{"formula": "RbLiS (100)", "sg": "P4/nmm", "case": "8.7 Å thick layer", "xc": "GGA-PBEsol", "valence band maximum below the vacuum level [eV]": 3.73}
{"formula": "Hf4TiSnS12", "sg": "P-1", "case": "2D sheet, 1 ML", "xc": "rev-vdW-DF2", "valence band maximum below the vacuum level [eV]": 6.51}